First-principles data

| Crystal | Space group | Theory | Result |
|---|---|---|---|
| CoCu$_2$O$_6$Te | I2$_1$2$_1$2$_1$ | r2SCAN+U+rVV10 | density 6.25 g/cm³; energy above competing phases 3 meV/atom |
| TaTi$_2$Tl | Fm-3m | DFT-r2SCAN | density 10.96 g/cm³; energy above competing phases 143 meV/atom; cohesive energy 4.76 eV/atom; states at Fermi level 0.85 per eV per atom |
| B$_2$Co$_5$Ti$_3$ | P4/mbm | DFT-r2SCAN | density 7.06 g/cm³; energy above competing phases 15 meV/atom; states at Fermi level 0.37 per eV per atom |
| O$_{12}$Sc$_6$V | R-3 | DFT-r2SCAN | density 4.07 g/cm³; energy above competing phases 98 meV/atom; cohesive energy 6.73 eV/atom; states at Fermi level 0.43 per eV per atom |